HfSiO4 glass, one Kr atom, at the migration bottleneck of one glass model, inside a ring with 3 Hf, 4 Si and 7 O members, centred 1.94 Å from the nearest atom before gas insertion, tightest contact 2.53 Å from guest Kr to host O by r²SCAN+rVV10 (remark: a learned potential made the glass; bonds of the glass change) → distance covered in the barrier-crossing hop 3.3 Å, max. net displacement of a matrix atom in the diffusion jump 1.1 Å, diffusion barrier of that individual hop from its less stable site, with coarser settings 0.49 eV, single-hop migration barrier from the deeper site (coarser settings) 1.22 eV
neutral Co atom interacting with a neutral Pt atom in vacuum, lowest-energy state found, zero impact parameter, as a function of c.m. collision energy by scalar-relativistic MP2 (remark: not checked against measurements; lacks spin-orbit coupling, which matters here) → classical turning point at 30 eV 1.310 Å, classical turning point at 100 eV 1.076 Å
amorphous Al2O3 film surface with an areal OH density of 7.2/nm², MoCl5 adsorbed on a full inhibitor layer of butylphosphonic acid (bound by BuPO3H2 + OH* → PC4H10O3* + H2O; 5.4 per nm²), 1.11 nm² surface unit cell by optB88-vdW//r²SCAN+rVV10 (remark: not checked against measurements; one patch of a glass that a learned potential made; the reference layer relaxed to a lower form; the slab has a lower form) → molecular adsorption energy (negative if bound) -0.69 eV
hexagonal Al5W (P6322), tungsten antisite on the aluminum site, Al sublattice, 6g sites by LAK + defect scattering theory (remark: not checked against measurements; only the initial slope, as a whole at.% may add far less) → average residual resistivity per at.% over crystal directions, dilute limit 80.8 μΩ cm per at.%
AlN, interstitial zinc, defect charge +2, conc. 1E20 cm-3, temp. 300 K, relaxation-time approx., w/o free-carrier scattering by HSE06 (partly with r²SCAN force constants) + T-matrix and Boltzmann transport (remark: the same calculation in r2SCAN missed its lab check on dopants that give free carriers; the defect's scattering is probably a little low) → frequency below which phonons carry 50% of the heat 4.2 THz, MFP below which phonons contribute 50% of the lattice thermal conductivity 140 nm
adsorbate-free Mo (110) facet, Mo atom (bonded to 6 C, and to Mo of the surface) of intact adsorbed Mo(CO)6, θ = 0.89 nm⁻² by PBEsol ΔSCF on r²SCAN+rVV10 geometries (remark: not checked against measurements; partly dissociated, with a bond stretched by over 18%; less sure for a transition metal in a compound) → Mo 3d5/2 core-level shift vs. Mo bonded to 6 C in gaseous molybdenum hexacarbonyl (adsorbate-free surface work function added) -2.03 eV
cleavage of the Si–Si bond in the Si cluster model SiH2(OH)-SiH(SiH3)2 by aqueous F⁻, microsolvated by 3 extra waters, 1 mol/L etchant, associative route by ωB97M-V/SMD//B3LYP-D4 (remark: this method missed its lab check) → Gibbs free energy barrier at 25 °C (largest rise from the reactants or any preceding minimum) 35.8 kJ mol⁻¹, log10(k_Eyring/s⁻¹) per bond at 25 °C with 1 mol/L etchant 6.5, log_10 of the per-bond second-order Eyring rate constant (M⁻¹ s⁻¹) at 25 °C in the dilute limit 6.5
defective monoclinic Hf0.25Zr0.75O2 (P21/c) containing non-charge-compensated O vacancies, 3.12% of O sites, unstressed, disorder represented by a single Zr24Hf8O62 quasirandom cell by HSE06 on r²SCAN+rVV10 geometries (remark: not checked against measurements) → energy above the polar orthorhombic phase (Pca2_1) -56.9 meV per formula unit
gas-phase dissociation ZnMe(NEtMe) → ZnMe + NEtMe by r²SCAN-D4//ωB97X-D3(BJ) (remark: not checked against measurements) → dissociation energy at 0 K 2.81 eV
otherwise H-passivated Ge(110) surface, reaction GeH3* → GeH* + H2(g) (elimination from an adsorbed fragment; the group's H leaves with one of its own H atoms) at two bonded surface atoms (Ge-GeH3 and Ge-H), surface cell area 1.36 nm² by r²SCAN+rVV10 (remark: not checked against measurements; the surface rearranged as it relaxed) → energy change of reaction, final state = separated products 1.54 eV, reaction energy to the adsorbed products, before desorption 1.45 eV, E_des of the gaseous product 0.10 eV
the aqueous cleavage of the B-O bond of [B(OH)3-OSiH3]⁻ (a cluster model of borosilicate glass) by HF2⁻, 3 further explicit waters, etchant at 1 mol/L, dissociative path by ωB97M-V/C-PCM//B3LYP-D4 (remark: this method missed its lab check; the change with temperature is unreliable; continuum solvation is poor at so high a charge) → log10(k_Eyring/s⁻¹) per bond at 80 °C with 1 mol/L etchant 5.6
Si, platinum on a lattice site next to interstitial carbon, charge +1, spin 1/2, about Cs symmetry, nucleus: Si with 1 C at 1.81 Å and 3 Si at 2.34 to 2.39 Å, 1.81 Å from the atom with the most spin by r²SCAN on HSE06 geometries (remark: the isotropic part lacks core polarization) → ²⁹Si isotropic hyperfine coupling constant 28.7 MHz, axial component b of the ²⁹Si hyperfine tensor (A∥ = a + 2b) 0.99 MHz
a free-standing (010) film of 6 cation layers cut from polar orthorhombic (Pca21) ZrO2, polar axis c, with 2 × (O replaced by NH) on each face per 27 Å² cell by r²SCAN on r²SCAN+rVV10 geometries (remark: not checked against measurements) → surface energy σ (mean of both faces, relative to the crystal and free NH3 and H2O at 0 K) 3.00 J/m^2, relative energy ΔE with the bulk m-phase (P21/c) and isolated NH3 and H2O at 0 K as reference states 886.2 meV per cation, energy of the parent bulk crystal relative to the bulk monoclinic (P21/c) phase 50.0 meV per cation, E(products) − E(reactants) per O replaced by NH when the bare slab reacts with NH3 and liberates H2O 0.950 eV
gas-phase dissociative electron attachment e⁻ + SiMe3(CH2Ph) → SiMe3 + CH2Ph⁻ by r²SCAN-D4//ωB97X-D3(BJ) (remark: not checked against measurements) → minimum energy thermochemically required for the reaction at 0 K 2.31 eV
neutral Li atom interacting with a neutral Ar atom in vacuum, zero of energy at infinitely separated atoms, lowest electronic state obtained by scalar-relativistic r²SCAN (remark: not checked against measurements) → interatomic potential at 0.6 Å 111.1 eV, interatomic potential at 0.7 Å 74.27 eV, interatomic potential at 0.8 Å 52.34 eV, interatomic potential at 0.9 Å 37.17 eV, interatomic potential at 1 Å 25.97 eV, interatomic potential at 1.1 Å 17.82 eV
α-cristobalite SiO2(101) with 4.9 single silanols per nm², N atom (in C6H16HfN2; bonded to 2 C and Hf; one of 2 alike) of the adsorbed product of the step O-Hf(NEtMe)3* + H → O-Hf(NEtMe)2* + HNEtMe (earlier: Hf(NEtMe)4 binds at O-H and loses NEtMe as HNEtMe), coverage 0.61 per nm² by HSE06 ΔSCF on r²SCAN+rVV10 geometries (remark: not checked against measurements; the product may have lower forms) → XPS chemical shift of N 1s referenced to N bonded to 2 C and one Hf in TEMAHf vapor 0.04 eV
neutral Si–O bond hydrolysis in SiF3–OSi(OSiH3)3 (SiO2 cluster model) in water, neat H₂O, associative path, 3 added explicit H₂O by ωB97M-V/SMD//B3LYP-D4 (remark: this method missed its lab check) → ΔE_elec of the adduct intermediate Int3 vs. separated reactants -41.9 kJ mol⁻¹, relative electronic energy of TS4 (Si–O bond breaking, separated reactants set to zero) -35.6 kJ mol⁻¹, electronic energy of the post-reaction complex with respect to the separated reactants -44.0 kJ mol⁻¹
4H-SiC (P63mc), carbon divacancy, C_k–C_k site pair, M(q = -1) = 1 μ_B, M(q = -2) = 0 μ_B by r²SCAN (remark: this method missed its lab check) → E(−/2−) - E_VBM 2.42 eV, E_CBM - E(−/2−) 0.19 eV
gas-phase electron-impact dissociative ionization e + CoH2F → CoHF⁺ + H + 2e by r²SCAN-D4//ωB97X-D3(BJ) (remark: not checked against measurements; a ground state's spin is unsure; a species has a lower, rearranged form) → minimum energy thermochemically required for the reaction at 0 K 11.25 eV
gaseous CrO2Cl(NH2), name: amidochlorodioxochromium by B2GP-PLYP-D3(BJ)//ωB97X-D3(BJ) (remark: not checked against measurements; the double hybrid and the other functionals disagree) → vertical EA 0.79 eV
the aqueous cleavage of the Ge-Ge bond of Ge(GeH3)2F-GeH3 (a cluster model of germanium) by HF2⁻, 3 further explicit waters, etchant at 1 mol/L, associative path by PBE0-D3(BJ)/SMD//B3LYP-D4 (remark: this method missed its lab check; no saddle was found, so a constrained structure stands in for it) → activation free energy from the separated reactants to the first transition state (Ge–F bond formation) at 25 °C 47.3 kJ mol⁻¹
fluorite-type CoSi2, iridium substitutional on cobalt by GGA-PBEsol (remark: not checked against measurements) → formation energy change ΔE_form for a -1.5% hydrostatic change in cell volume 150 meV, formation energy change ΔE_form for a +1.5% hydrostatic change in cell volume -141 meV, strain-induced change in formation energy, (001) biaxial strain of -2% 141 meV, strain-induced change in formation energy, (001) biaxial strain of +2% -159 meV, ΔEf at -1% strain under uniaxial stress along [100] 22 meV, ΔEf at +1% strain under uniaxial stress along [100] -25 meV
amorphous In-Ga-Zn-O (In:Ga:Zn = 3:1:2), O atom (bonded to 1 In and 3 Zn; to 1 In and 2 Zn without the defect; 3.33 Å from the defect) at interstitial H (charge -1; as a hydroxyl; nearest metals Zn at 2.5 Å, Ga at 2.6 Å, Zn at 2.6 Å, Zn at 2.6 Å and In at 2.7 Å) by r²SCAN (remark: such values missed their lab check; a learned potential made the glass; it may ionize in a larger cell; metals trap two of the electrons, and in HSE06 such forms are almost never as stable as charge +1; includes a lasting rearrangement of the glass; the sign means little, as η is near 1) → C_Q(¹⁷O) -1.99 MHz, asymmetry ηQ of the quadrupole coupling tensor 0.90
the aqueous oxidation of the Si-C bond of Si(OSiH3)3-CH3 (a cluster model of a low-k organosilicate) by HO2⁻, 3 further explicit waters, etchant at 1 mol/L, multistep oxidation by r²SCAN-D4/SMD//B3LYP-D4 (remark: this method missed its lab check; the change with temperature is unreliable) → log10(k_Eyring/s⁻¹) per bond at 80 °C with 1 mol/L etchant 2.5